First-principles data

According to r2SCAN+U, orthorhombic Cs3MnO4 [Imm2] has an energy above hull of 32 meV/atom and a density of 4.58 g/cm³.

According to r²SCAN, rhombohedral Na3PO3Se [R3c] has an energy above hull of 0.0 meV/atom, a cohesive energy of 4.24 eV/atom and a density of 3.02 g/cm³.

According to r²SCAN, rhombohedral Ca3Y3AgS8 [R-3m] has an energy above hull of 98 meV/atom, a cohesive energy of 5.12 eV/atom and a density of 3.56 g/cm³.

At the r²SCAN level, tetragonal Lu2Mo3O12 [P-421m] shows an energy above hull of 13 meV/atom, a cohesive energy of 6.20 eV/atom and a density of 5.00 g/cm³.